According to DFT (r2SCAN), a (100)-oriented surface of tetragonal intermetallic TaRh2Zn (I4/mmm) (d_slab = 6.1 Å) has a surface energy of 2.56 J m⁻².